Calculated properties

| Crystal | Space group | Theory | C_abs/V of a small sphere in water (400–700 nm) [μm²/μm³] | C_abs/V of a small sphere in water (700–1350 nm) [μm²/μm³] |
|---|---|---|---|---|
| La11Ni4Ge6 | C2/m | r²SCAN | 16 | 4.9 |
| Ni2CuZn4 | No. 139 | r²SCAN | 20 | 4.4 |
| Ti4Nb2In2C | No. 139 | r²SCAN | 12 | 4.2 |
| HfZr2Si2 | No. 127 | r²SCAN | 14 | 6.1 |
| Sr3Sc2ZrAs6 | No. 12 | r²SCAN+rVV10 | 20 | 9.8 |
| Ti2Sn | No. 139 | r²SCAN | 14 | 4.3 |
| MgPdZn4 | No. 216 | r²SCAN | 9.6 | 3.3 |
| Zr2NH2 | P-3m1 | r²SCAN | 25 | 4.3 |
| Pu2TcAu | No. 123 | r²SCAN | 12 | 3.9 |
| Fe5Ni4 | No. 139 | r²SCAN | 13 | 4.5 |
| Ca2CuSi3 | No. 69 | r²SCAN | 11 | 6.1 |
| Ca3Pd3Cu | Cmcm | r²SCAN | 28 | 7.3 |